We ran ωB97M-V without VV10//ωB97X-D3(BJ) on gaseous GeFBr2 (name: dibromofluorogermyl radical) and found that its permanent electric dipole moment is 1.58 D.

We ran RPBE//rev-vdW-DF2 on SiO adsorbed on the Al/Rh termination of RhAl(110) (remark: the same calculation in rev-vdW-DF2 missed its lab check on binding energies) and found that its ΔG$_{ads}$ (harmonic approximation, 200 °C, 10 Pa) is -0.93 eV, its ΔG$_{ads}$ (harmonic approximation, 300 °C, 10 Pa) is -0.68 eV and its ΔG$_{ads}$ (harmonic approximation, 400 °C, 10 Pa) is -0.43 eV.